DFT results

Compound & Space group & Functional & Result \\
\hline
Nb$_{4}$CuC$_{2}$S & No. 187 & r²SCAN & interband ε$_{2}$ at 3 eV 17; interband ε$_{2}$ at 5 eV 11 \\
SrPd4In8 & I4/mmm & r²SCAN & interband ε$_{2}$ at 0.5 eV 73; interband ε$_{2}$ at 0.75 eV 63; interband ε$_{2}$ at 1 eV 40; interband ε$_{2}$ at 1.25 eV 30; interband ε$_{2}$ at 1.5 eV 31; interband ε$_{2}$ at 2 eV 21 \\
CuAuGa & No. 40 & r²SCAN & interband ε$_{2}$ at 3 eV 13; interband ε$_{2}$ at 5 eV 5.5 \\
Cs2TlF6 & Fm-3m & r²SCAN & interband ε$_{2}$ at 3 eV 0.00; interband ε$_{2}$ at 5 eV 0.01 \\